{"formula": "Hf2RhAu3", "sg": "P4mm", "case": "Zr_Hf (next to 6 Au and 4 Rh), site fraction 1/8", "xc": "r2SCAN", "density of electronic states g(E) within roughly 0.4 eV on either side of the Fermi level [states/eV per atom]": 0.415}
{"formula": "W2Mo3S9Se", "case": "V_S^0 (site 6 of 9) in a sheet, calculated in a cell of 30 atoms", "xc": "PBEsol", "remark": "doubtful", "electron affinity [eV]": 4.61}
{"formula": "(11-20) CdS surface", "sg": "R3m", "case": "4.1 Å slab", "xc": "HSE06", "surface formation energy [J/m^2]": 0.32}
{"formula": "FeB-type HfSi", "xc": "r2SCAN+rVV10", "density of electronic states g(E) within roughly 0.2 eV on either side of the Fermi level [states/eV per atom]": 0.198}
{"formula": "HfPd2Au", "sg": "P4/mmm", "xc": "r2SCAN", "a-axis lattice constant [Å]": 3.447, "unit-cell parameter c [Å]": 5.707}
{"formula": "V3W3Ge2", "sg": "R32", "xc": "HSE06", "remark": "doubtful: it includes the strain energy of another functional's geometry", "E_form [eV per atom]": -0.26}
{"formula": "rock-salt HfN", "case": "Ag_Hf, site fraction 1/27", "xc": "HISS", "remark": "doubtful", "density of electronic states g(E) within roughly 0.4 eV on either side of the Fermi level [states/eV per atom]": 0.206}
{"formula": "(010) MoInO4 surface", "sg": "Cmmm", "case": "10.2 Å slab", "xc": "vdW-DF-C09", "theoretical band-gap energy [eV]": 0.00}
{"formula": "CsRbCuAuCl6", "sg": "I-4m2", "xc": "PBEsol", "remark": "doubtful: the gap is so narrow that the bands may be inverted", "CBM effective mass [m_e]": 0.19}
{"formula": "(10-11) 2H-Ag surface", "case": "6.6 Å slab", "xc": "BLYP", "density of electronic states g(E) within roughly 0.2 eV on either side of the Fermi level [states/eV per atom]": 0.295}
{"formula": "cryolite (Na3AlF6)", "xc": "vdW-DF", "theoretical largest energy gap near the Fermi level [eV]": 7.340, "theoretical energy gap between occupied and unoccupied states [eV]": 7.340}
{"formula": "In3Al5PAs7", "sg": "Pm", "case": "V_In^0 (site 2 of 3), calculated in a cell of 32 atoms", "xc": "EV93", "remark": "doubtful: the moment doesn't fit the electron count, so bands are partly filled on this k-mesh", "total magnetization of the cell [μ_B]": 0.897, "maximum site-projected spin moment [μ_B]": 0.238}
{"formula": "Ti2ZnSn", "sg": "P4/mmm", "case": "Pb_Sn, site fraction 1/8", "xc": "SOGGA11", "density of electronic states g(E) within roughly 0.4 eV on either side of the Fermi level [states/eV per atom]": 0.875}
{"formula": "RbMgBiCl6", "sg": "P312", "xc": "HSE06", "theoretical largest energy gap near the Fermi level [eV]": 4.964, "theoretical energy gap between occupied and unoccupied states [eV]": 4.964}
{"formula": "(100) WPt3 surface", "sg": "Pmmn", "case": "6.8 Å slab", "xc": "r2SCAN+SOC", "surface formation energy [J/m^2]": 2.04}
{"formula": "GaAlAsSb", "sg": "P3m1", "xc": "MS1", "theoretical energy gap between occupied and unoccupied states [eV]": 0.000}
{"formula": "WGa2SbO8", "sg": "Cmmm", "xc": "PBEsol", "volume [Å³ per atom]": 10.9}
{"formula": "layered perovskite Sr2TiO4", "case": "Ag_Ti, site fraction 1/5", "xc": "r2SCAN", "total magnetization of the cell [μ_B]": 1, "maximum site-projected spin moment [μ_B]": 0.382}
{"formula": "Y2CuZnAs2O2", "sg": "P-4m2", "case": "V_As^0, calculated in a cell of 32 atoms", "xc": "PBEsol", "density of electronic states g(E) within roughly 0.4 eV on either side of the Fermi level [states/eV per atom]": 0.207}
{"formula": "(110) TiNbMnRu surface", "sg": "F-43m", "case": "6.5 Å slab", "xc": "PBEsol", "work function Φ [eV]": 4.56}
{"formula": "IrPdGe", "sg": "P4/nmm", "xc": "PBEsol", "E_form [eV per atom]": -0.25}
{"formula": "(110) Co4PtAl5 surface", "sg": "P4/mmm", "case": "7.9 Å slab", "xc": "r2SCAN", "density of electronic states g(E) within roughly 0.2 eV on either side of the Fermi level [states/eV per atom]": 0.401, "spin polarization P close to the Fermi level [%]": -28.42, "maximum site-projected spin moment [μ_B]": 1.260}
{"formula": "(100) LaPdZnGe2 surface", "sg": "I-4m2", "case": "8.4 Å slab", "xc": "r2SCAN+SOC", "work function Φ [eV]": 3.86}
{"formula": "SiSe", "sg": "Cmc2_1", "case": "atomically thin sheet, layer count 2", "xc": "HSE06+D3", "remark": "doubtful", "theoretical smallest direct gap [eV]": 0.797, "orientationally averaged effective hole mass (harmonic average) [m_e]": 0.340}